DFT results

Crystal  Space group  System  Theory  Calculated smallest direct gap [eV]
Ge4N8SiSn  No. 6  +5.4% [100]/[010] shear strain  DFT-r2SCAN  2.367